Al$_5$Mo (R$\bar{3}$c) (stoichiometric crystal) was studied in r²SCAN + transition-state theory with r²SCAN vibrations (remark: this method missed its lab check on diffusion in compounds; a lower path may exist), where its E$_a$(Mo, ∥ c, 300 °C) for net transport, non-tracer equals 5.48 eV, its log₁₀ of the c-axis Mo diffusivity for net mass transport (not the tracer diffusivity) in cm²/s at 100 °C equals -72.1, its log₁₀ of the c-axis Mo diffusivity for net mass transport (not the tracer diffusivity) in cm²/s at 300 °C equals -46.3, its log₁₀ of the c-axis Mo diffusivity for net mass transport (not the tracer diffusivity) in cm²/s at 400 °C equals -39.1, its pre-exponential factor of the net-transport (non-tracer) diffusion coefficient of Mo along the c axis equals 80 cm²/s and its activation volume for net-transport (non-tracer) diffusion of Mo along the c axis equals 0.44 atomic volumes.

Within HSE06 on r²SCAN+rVV10 geometries, hexagonal wurtzite AlN ((0001) film at -3% biaxial strain, lowest unconstrained path found for polarization reversal in 48 formula units) (remark: not checked against measurements) is found to have a ΔE$_{sw}$ (switching barrier) of 106.9 meV per formula unit.

An In atom (bonded to 6 O at 2.15 to 2.28 Å) in InGaZnO$_4$ in the amorphous phase (defect-free, quenched sample 1) was studied in r2SCAN (remark: such values missed their lab check, which had only other elements; a learned potential made the glass), where its C_Q(¹¹⁵In) equals -135 MHz and its quadrupole asymmetry parameter η equals 0.27.

wurtzite-structure Al$_{0.75}$Sc$_{0.25}$N with 6.25% cation-site occupancy by hafnium and 2.08% charge-compensating metal-site vacancies ((0001) film at +2% biaxial strain, one quasi-random Al32Sc12Hf3N48 cell, single domain) was studied in r2SCAN (remark: not checked against measurements), where its elastic stiffness C$_{11}$ equals 286 GPa, its elastic stiffness C$_{12}$ equals 133 GPa, its elastic stiffness C$_{13}$ equals 123 GPa, its elastic stiffness C$_{33}$ equals 178 GPa and its elastic stiffness C$_{44}$ equals 119 GPa.

ZnEt2 adsorbed on bare anatase TiO2(101) (coverage 0.52 per nm², intact) was studied in RPA@PBEsol//r²SCAN+rVV10 (remark: not checked against measurements), where its adsorption energy, negative when adsorption is favourable equals -0.69 eV.

A surface O atom (bonded to Si, and to O of the adsorbate; 2.3 Å below the adsorbate-free surface's top heavy atom) beside adsorbed atomic O on (101) face of alpha-cristobalite SiO$_2$ carrying 4.9 hydroxyls per square nanometre as single silanols (coverage 0.61 per nm²) was studied in r²SCAN on r²SCAN+rVV10 geometries (remark: at best metastable, as a reacted form is lower; a bond of the surface opens; less sure, as electrons probably drifted into a level that the hole pulls down), where its net Bader charge of the core-ionized oxygen atom, core-hole charge included equals -0.46 e.

H$_{i}$ diffusion in titanium disilicide (Fddd) (no tunneling, with a the shortest axis and c the longest, in the fastest direction, along [010], under 1 bar of H2, as if the solution stayed dilute and no compound formed) was studied in r²SCAN+rVV10 + harmonic transition-state theory on rescaled r²SCAN geometries and vibrations (remark: not checked against measurements), where its common logarithm of the permeability coefficient in atoms per metre per second at 100 °C equals 6.6, its common logarithm of the permeability coefficient in atoms per metre per second at 400 °C equals 12.2 and its common logarithm of the permeability coefficient in atoms per metre per second at 800 °C equals 15.0.

the CH-covered Si-terminated (10$\bar{1}$1) surface of hexagonal MoSi$_2$ (1.07 nm² cell) was studied in RPBE//rev-vdW-DF2 (remark: not checked against measurements), where its average formation energy per adsorbate at a coverage of 0.9 nm⁻², relative to gas-phase CH$_4$ and H$_2$ equals 1.36 eV, its average formation energy per adsorbate at a coverage of 3.7 nm⁻², relative to gas-phase CH$_4$ and H$_2$ equals 1.44 eV and its average formation energy per adsorbate at a coverage of 5.6 nm⁻², relative to gas-phase CH$_4$ and H$_2$ equals 1.52 eV.

Within transition-state theory on optB88-vdW//r²SCAN+rVV10 (no better than guessing on published processes), the initial uptake of bis(ethylcyclopentadienyl)ruthenium after the inhibitor (dimethylamino)trimethylsilane (100 Pa; a layer with a one-molecule gap in each cell wherever it stays, which leaves SiOCH with none) on amorphous WO3 with 4.1 OH per nm² (a model of tungsten's native oxide) versus methylated amorphous SiO2 (a model of SiOCH), with 2.8 Si-CH3 and 1.4 OH per nm² (precursor at 10 Pa) (remark: r2SCAN+rVV10 missed its lab check on sticking probabilities; first steps on ideal surfaces, not a film's selectivity; one patch of a glass that a learned potential made; the slab may have a lower form; this approach missed its lab check on selectivity; uptake on SiOCH may be too high; uptake on oxidised W may be too low) is found to have a base-10 logarithm of the oxidized-W-to-SiOCH uptake rate ratio at 250 °C of -6.6 and a base-10 logarithm of the oxidized-W-to-SiOCH uptake rate ratio at 350 °C of -6.4.

Within rev-vdW-DF2 with HSE06 band edges, the O$_{i}$ defect in ordered InAs$_{0.25}$P$_{0.75}$ (P$\bar{4}$3m) (an ordered alloy, with the pure elements as reservoirs) (remark: a lower state may be missing; not checked against measurements) is found to have a defect formation energy E^f for a mid-gap Fermi level of -1.31 eV and a preferred defect charge q with the electron chemical potential at mid-gap of 0.00 e.

the reaction Ta(C2H5)Cl4* → Ta(C2H4)Cl4* + H* on Al-terminated Al3Ta(110) was studied in harmonic transition-state theory on rev-vdW-DF2 (remark: this method missed its lab check on barriers; the barrier may be too low, as DFT didn't follow the whole path), where its 200 °C forward rate constant, log10(k/s⁻¹) equals 7.0, its 300 °C forward rate constant, log10(k/s⁻¹) equals 7.9, its 400 °C forward rate constant, log10(k/s⁻¹) equals 8.6 and its lg(k$_{rev}$/s⁻¹) at 300 °C, site-normalised, unit coverages equals 10.2.

The reaction Si-N + H2 → Si-H + H-N of one molecule with one Si-N bond in Si$_{44}$N$_{62}$H$_{26}$ supercell representing amorphous SiN:H with 20 at% H (at one 1.75 Å bond picked for a low transition state, with the attacked Si bonded to 4 N, and the leaving N to 3 Si at angles of 116° and 133° to the bond) was studied in r²SCAN on r²SCAN+rVV10 geometries (remark: barely checked against measurements; the glass is a bond-switching model; other bonds change too; probably about 0.2 eV too low, to judge by coupled cluster on molecules; the attacked bond doesn't fully break), where its transition-state energy relative to the gas-phase molecule and pristine glass equals 1.33 eV and its barrier to reaction from the molecule's energetically most favourable state beside the bond equals 1.16 eV.

Within ωB97M-V/SMD//B3LYP-D4 with no outer waters, [RuF3(OH)2(H2O)]⁻ in aqueous solution (oct., spin mult. 3) is found to have a HOMO energy of -9.381 eV, a LUMO energy level (E$_{LUMO}$, potentially a diffuse state) of -0.730 eV, a ΔG$_{solv}$ (implicit solvent) of -342.2 kJ mol⁻¹ and a total dipole moment (COM origin) of 7.10 D.

Within r2SCAN, the S$_{O}$ defect in monoclinic hafnium dioxide (P2$_1$/c) (charge 0, on the O site with 3 Hf at 2.04 to 2.14 Å) (remark: such values missed their lab check, which had only other elements; the frozen core may make Hf's shifts 10 to 20% too large) is found to have a Hf 4f ΔBE (initial state, defective minus perfect crystal, 2-atom average at 2.4 Å from the defect center) of -0.09 eV, an initial-state Hf 4f core-level binding energy shift relative to the pristine crystal for an atom 2.5 Å from the defect center of 0.10 eV, an initial-state Hf 4f core-level binding energy shift relative to the pristine crystal for an atom 3.0 Å from the defect center of 0.07 eV, an initial-state Hf 4f core-level binding energy shift relative to the pristine crystal for an atom 3.2 Å from the defect center of 0.08 eV and an initial-state Hf 4f core-level binding energy shift relative to the pristine crystal for an atom 3.4 Å from the defect center of 0.14 eV.

Al(hfac)I2 adsorbed on Al-terminated θ-CuAl2(001) (hfac: hexafluoroacetylacetonate) was studied in detailed balance with unit sticking on r²SCAN+rVV10//rev-vdW-DF2 (remark: the same calculation in rev-vdW-DF2 missed its lab check on binding energies; an adsorbate has partly split; some starts fell apart, so it may be short-lived), where its log10 of the thermal desorption rate constant k$_{des}$ in s⁻¹ at 200 °C equals -13.6, its log10 of the thermal desorption rate constant k$_{des}$ in s⁻¹ at 300 °C equals -7.9 and its log10 of the thermal desorption rate constant k$_{des}$ in s⁻¹ at 400 °C equals -3.9.

Zn/Mo co-substituted wurtzite GaN with cation-site fractions of 6.25% Zn and 2.08% Mo (stress-free, one quasi-random Ga44Zn3MoN48 cell, lowest unconstrained path found for polarization reversal in 48 formula units) was studied in r²SCAN+rVV10 (remark: not checked against measurements), where its ΔE$_{sw}$ (switching barrier) equals 110.1 meV per formula unit.